KNaPH (P3m1, #156) was studied in PET-OMat-S (machine-learned potential), where its elastic constant C44 equals 4.08 GPa, its Poisson's ratio (Hill average) equals 0.293, its longitudinal speed of sound in a polycrystal equals 3.974 km/s, its transverse speed of sound in a polycrystal equals 2.151 km/s and its elastic Debye temperature equals 248.7 K.

Within TM, HfSnSe4 (C2/m) (remark: doubtful: it includes the strain energy of another functional's geometry) is found to have a formation energy of -0.9 eV per atom.

Within r2SCAN meta-GGA, Mn3Pt (Pm-3n, #223) is found to have a magnetic moment of 3.0 μB per atom.

CaHfPb2O6 (F-43m, #216) was studied in mBJ (remark: doubtful), where its hole mass (harmonic mean over directions) equals 1.732 m_e.

Within r2SCAN meta-GGA, Pt2NiZn (Pmmm) (spins alternating (001) planes) is found to have a magnetic moment of 0.0 μB per atom.

Within DFT-LDA, Pd3Au2In2 (C2/m, #12) (on the lattice of Pd3Cu2In2) is found to have a density of states within about 0.2 eV of the Fermi level of 0.311 states/eV per atom.

Within rVV10, Ti2ZrMoS8 (P2/m, #10) (-0.75% uniaxial strain along [100]) is found to have a density of states within about 0.4 eV of the Fermi level of 0.421 states/eV per atom, a spin polarisation near the Fermi level of 5.61 %, a largest spin moment on one atom of 0.511 μB, an energy relative to the unstrained cell of 0.418 meV/atom and a uniaxial stress, positive in tension of -0.927 GPa.

Within DFT (PBEsol), Mn4Co8ZnIn3 (Pm-3m, #221) (+0.5% biaxial strain in the (110) plane) is found to have a volume of 12 Å³ per atom.

Within LAK, In2AlP2As (P3m1, #156) (remark: doubtful: it includes the strain energy of another functional's geometry) is found to have a formation energy of -0.5 eV per atom.

Ni6Pd2Sn3Sb (Pmm2, #25) was studied in DFT (PBEsol), where its volume equals 16 Å³ per atom.

Within MACE-MPA-0 (machine-learned potential), MnCr2PbSe6 (R3, #146) is found to have a formation energy of -0.4 eV per atom.

Within DFT (PBEsol), Na2ZnSnSe4 (I-42m, #121) is found to have a density of 4.836 g/cm³, a mean distance to the nearest neighbour of 2.681 Å, a lattice constant a of 7.590 Å, a lattice constant c of 6.509 Å and a mean distance from the Na site to its 10 nearest neighbours of 3.233 Å.

SrBi2SnO6 (R3, #146) (-2.4% biaxial strain in the (10-10) plane, other dimensions held) was studied in HSE06 hybrid DFT (remark: doubtful: the cells may differ in a second way, such as a distortion that only some of them made, so their differences needn't come from the stated change), where its computed band gap equals 4.1 eV.

MgZn2SeTe2 (Immm, #71) was studied in DFT (PBEsol), where its formation energy equals -0.4 eV per atom.

Within DFT (PBEsol), orthorhombic copper germanium selenide (+1.5% uniaxial strain along [010]) is found to have a density of states within about 0.2 eV of the Fermi level of 0.151 states/eV per atom, an energy relative to the unstrained cell of 1.229 meV/atom and a uniaxial stress, positive in tension of 1.269 GPa.

Within DFT (PBEsol), Cu2ZnSiS2Se2 (Fmm2) is found to have a hole mass (harmonic mean over directions) of 0.336 m_e.